| Formula | Case | Theory | Remark | Core-level W 4f7/2 binding-energy shift (relative to W bonded to 4 N in gaseous W(NtBu)2(NMe2)2) [eV] | Initial-state part of the W 4f7/2 shift (relative to W bonded to 4 N in gaseous W(NtBu)2(NMe2)2) [eV] | Final-state (screening) part of the W 4f7/2 shift (relative to W bonded to 4 N in gaseous W(NtBu)2(NMe2)2) [eV] |
|---|---|---|---|---|---|---|
| hydroxylated α-Al2O3(0001), with 15.3 bridging OH per nm² | W atom (in a molecule with no bond to the surface; bonded to 4 N) of intact adsorbed W(NtBu)2(NMe2)2, coverage 0.73 per nm² | r²SCAN ΔSCF on r²SCAN+rVV10 geometries | not checked against measurements; less sure for a transition metal in a compound | -0.59 | 0.03 | -0.62 |